DFT results

LDA + Landauer transport gives the hcp Ti (31-43) twin boundary (remark: the same calculation in r2SCAN missed its lab check; may depend on the cell's size; its magnetic state is unsure) a spin-up RA product of 5.45 fΩ m² and a spin-down specific resistance of 5.45 fΩ m².
PBEsol + Landauer transport predicts that Co substituting for Al at the Σ3 (112)[1-10] symmetric tilt grain boundary in CsCl-type NiAl (2.49 solute atoms per nm²) (remark: the same calculation in r2SCAN missed its lab check on pure metals' clean boundaries; the functionals differ widely on the added resistance; what a magnetic solute adds depends strongly on the functional; may not be converged) has a spin-up RA product of 0.731 fΩ m² and a spin-down specific resistance of 1.22 fΩ m².
PBEsol + Landauer transport gives Mn at a (11-23)[1-100] STGB in hcp Ru (substitutional at Ru site, 3.63 solute atoms/nm²) (remark: the same calculation in r2SCAN missed its lab check on pure metals' clean boundaries; what a magnetic solute adds depends strongly on the functional; may not be converged) a spin-up RA product of 1.23 fΩ m² and a spin-down specific resistance of 1.28 fΩ m².
LDA + Landauer transport gives Σ3 (111)[1-10] symmetric tilt grain boundary of CsCl-structured RuAl with substitutional Mn on Ru sites (solute coverage 1.62 atoms/nm²) (remark: the same calculation in r2SCAN missed its lab check on pure metals' clean boundaries; what a magnetic solute adds depends strongly on the functional; may not be converged) a spin-up RA product of 2.72 fΩ m² and a spin-down specific resistance of 3.34 fΩ m².
r²SCAN + Landauer transport predicts that Co at the Σ11 STGB (boundary plane (113), tilt axis [1-10]) in fcc Rh (substitutional at Rh site, 8.35 solute atoms/nm²) (remark: this method missed its lab check on pure metals' clean boundaries; what a magnetic solute adds depends strongly on the functional; may not be converged) has a spin-up RA product of 0.873 fΩ m² and a spin-down specific resistance of 0.814 fΩ m².
PBEsol + Landauer transport predicts that the bcc Mo(110) / about 7 Å of melt-quenched MoO2 / bcc W(110) junction (the lowest in energy of 3 small samples, listed from the bottom up, strained by up to 0.3%, close-packed rows parallel) (remark: the same calculation in r2SCAN missed its lab check on sharp joins of pure metals; a learned potential made the glass; the film has reacted with the leads) has a spin-up RA product of 14.0 fΩ m² and a spin-down specific resistance of 13.4 fΩ m².
r²SCAN + Landauer transport predicts that the (33-62) twin boundary of TaN with the WC structure (remark: this method missed its lab check on pure metals' clean boundaries; sensitive to the cell, as the crystal has few channels) has a spin-up RA product of 114 fΩ m² and a spin-down specific resistance of 94.9 fΩ m².
LDA + Landauer transport gives Co at the coherent twin boundary of a Σ3 (111)[1-10] symmetric tilt bicrystal of fcc Cu (substitutional at Cu site, 3.01 solute atoms/nm²) (remark: the same calculation in r2SCAN missed its lab check on pure metals' clean boundaries; the solute hardly binds there; the solute's site lies off the boundary plane; the functionals differ widely on the added resistance; what a magnetic solute adds depends strongly on the functional; may not be converged) a spin-up RA product of 0.195 fΩ m² and a spin-down specific resistance of 0.978 fΩ m².
r²SCAN + Landauer transport gives the D022 Al3Nb(112) / 7.3 O atoms per nm² / D022 Al3Nb(112) junction (listed from the bottom up, close-packed rows parallel, the two leads aligned) (remark: this method missed its lab check on sharp joins of pure metals; an idealized interface; sensitive to the cell, as the crystal has few channels; it has moments that may be an artifact) a spin-up RA product of 20.6 fΩ m² and a spin-down specific resistance of 25.4 fΩ m².
PBEsol + Landauer transport predicts that Mn substituting for Si at the (011) twin boundary in C54 TiSi2 (3.53 solute atoms per nm², with a the shortest axis and c the longest) (remark: the same calculation in r2SCAN missed its lab check on pure metals' clean boundaries; what a magnetic solute adds depends strongly on the functional; the functionals differ on the solute's moment; may not be converged) has a spin-up RA product of 4.02 fΩ m² and a spin-down specific resistance of 3.33 fΩ m².
r²SCAN + Landauer transport predicts that the (0001) hcp Ti/(110) bcc Mo heterojunction (ordered bottom → top, 14:15 lateral supercell, strained ≤0.7%, close-packed directions in parallel) (remark: this method missed its lab check; an idealized interface; may not be converged) has a spin-up RA product of 4.35 fΩ m² and a spin-down specific resistance of 5.10 fΩ m².
r²SCAN + Landauer transport predicts that the Mo/MoO2/Mo via interface, bcc (110) on both sides, with ≈7 Å of melt-quenched MoO2 (3 small samples computed, value for the lowest in energy, bottom layer written first and top layer last, close-packed atomic rows parallel) (remark: this method missed its lab check on sharp joins of pure metals; a learned potential made the glass; the film has reacted with the leads) has a spin-up RA product of 17.0 fΩ m² and a spin-down specific resistance of 15.4 fΩ m².